Calculated properties

In5NP2As2 [R3m] / DFT-r2SCAN / wavenumber of the lowest-lying optical phonon at the Brillouin zone centre (negative if imaginary): 33.22 cm⁻¹
ZnTiF$_6$ [R-3] / r2SCAN+D3(BJ) / wavenumber of the lowest-lying optical phonon at the Brillouin zone centre (negative if imaginary): 119.8 cm⁻¹ / average high-frequency dielectric constant: 2.599 / static refractive index n(0) averaged over directions: 1.612 / birefringence (n$_e$ − n$_o$): 0.020
SrGa2S2Se2 [Cccm] / DFT-HSE06 / wavenumber of the lowest-lying optical phonon at the Brillouin zone centre (negative if imaginary): 51.91 cm⁻¹
Rb$_4$BeAs$_2$ [R-3m] / DFT-r2SCAN / wavenumber of the lowest-lying optical phonon at the Brillouin zone centre (negative if imaginary): 33.95 cm⁻¹
LiSn$_2$I$_5$ [C2], +2% uniaxial strain along [100], other dimensions held / DFT-PBEsol / wavenumber of the lowest-lying optical phonon at the Brillouin zone centre (negative if imaginary): 25.57 cm⁻¹ / average high-frequency dielectric constant: 8.034 / static refractive index n(0) averaged over directions: 2.834
IrRhCdPb [F-43m] / DFT-r2SCAN / wavenumber of the lowest-lying optical phonon at the Brillouin zone centre (negative if imaginary): 103.5 cm⁻¹
SrGaPO [P3m1] / MACE-MPA-0 (machine-learned potential) / wavenumber of the lowest-lying optical phonon at the Brillouin zone centre (negative if imaginary): 93.06 cm⁻¹
Ti$_6$AlSi [P-6m2] / DFT-PBEsol / wavenumber of the lowest-lying optical phonon at the Brillouin zone centre (negative if imaginary): 123.2 cm⁻¹
MgRuIn [Pmmm] / DFT-HSE06 / wavenumber of the lowest-lying optical phonon at the Brillouin zone centre (negative if imaginary): 130.4 cm⁻¹
MgTaCo$_2$ [P4/mmm] / DFT-PBEsol / wavenumber of the lowest-lying optical phonon at the Brillouin zone centre (negative if imaginary): 145.7 cm⁻¹
Cu2B2S3Se [C2], +2% biaxial strain in the (001) plane / DFT-PBEsol / wavenumber of the lowest-lying optical phonon at the Brillouin zone centre (negative if imaginary): 91.97 cm⁻¹ / average high-frequency dielectric constant: 9.011 / static refractive index n(0) averaged over directions: 3.002
CuAlGaS$_3$Br [Cm], +4.5% shear strain between [001] and [010] / DFT-r2SCAN / wavenumber of the lowest-lying optical phonon at the Brillouin zone centre (negative if imaginary): 53.96 cm⁻¹ / average high-frequency dielectric constant: 5.385 / static refractive index n(0) averaged over directions: 2.321
In$_2$GaAlP$_4$ [P3m1], at 2 GPa / PET-MAD-S 1.6 (machine-learned potential) / wavenumber of the lowest-lying optical phonon at the Brillouin zone centre (negative if imaginary): 47.19 cm⁻¹
AlSe [R-3m] / PET-OMAD-S+D3(BJ) (machine-learned potential) / wavenumber of the lowest-lying optical phonon at the Brillouin zone centre (negative if imaginary): 35.55 cm⁻¹ / Tr(κ$_L$)/3 at 300 K: 9.910 W/(m·K) / κ$_L$ perpendicular to c at 300 K: 13.72 W/(m·K) / κ$_L$ along the c axis at 300 K: 2.285 W/(m·K) / average κ$_L$ at 300 K (isotopically pure): 10.37 W/(m·K)
Nb [Fddd] / HISS / wavenumber of the lowest-lying optical phonon at the Brillouin zone centre (negative if imaginary): -36.66 cm⁻¹
MgZn5SSe5 [Pm] / MACE-MPA-0+D3(BJ) (machine-learned potential) / wavenumber of the lowest-lying optical phonon at the Brillouin zone centre (negative if imaginary): 45.39 cm⁻¹
Bi2O2S [P-3m1], +2% biaxial strain in the (0001) plane, other dimensions held / PET-OMat-S (machine-learned potential) / wavenumber of the lowest-lying optical phonon at the Brillouin zone centre (negative if imaginary): 56.61 cm⁻¹
Zn$_2$SSe [P-4m2], at 1.5 GPa / DFT-PBEsol (remark: doubtful: the pseudopotential, basis or grid may have caused an error) / wavenumber of the lowest-lying optical phonon at the Brillouin zone centre (negative if imaginary): 50.55 cm⁻¹
CaMg$_2$Al$_2$Se$_6$ [P1] / DFT-r2SCAN / wavenumber of the lowest-lying optical phonon at the Brillouin zone centre (negative if imaginary): 50.77 cm⁻¹ / average high-frequency dielectric constant: 4.522 / static refractive index n(0) averaged over directions: 2.126
monoclinic In₂CoAgAu₂ [C2] / MACE-MPA-0 (machine-learned potential) (remark: not the ground state) / wavenumber of the lowest-lying optical phonon at the Brillouin zone centre (negative if imaginary): 18.36 cm⁻¹
Fr2NaBiH2F4 [I4/mmm] / PET-MAD-S 1.6 (machine-learned potential) / wavenumber of the lowest-lying optical phonon at the Brillouin zone centre (negative if imaginary): 70.17 cm⁻¹
trigonal Li₃CeBi₂ [P3̄m1], +0.75% biaxial strain in the (10-10) plane / DFT-r2SCAN / wavenumber of the lowest-lying optical phonon at the Brillouin zone centre (negative if imaginary): 62.79 cm⁻¹
TiMoGeC$_3$ [P3m1], -1.6% biaxial strain in the (0001) plane / DFT-PBEsol / wavenumber of the lowest-lying optical phonon at the Brillouin zone centre (negative if imaginary): 58.47 cm⁻¹
MgCu$_2$SiSeTe$_3$ [Cm], +0.75% biaxial strain in the (001) plane / DFT-PBEsol / wavenumber of the lowest-lying optical phonon at the Brillouin zone centre (negative if imaginary): 44.84 cm⁻¹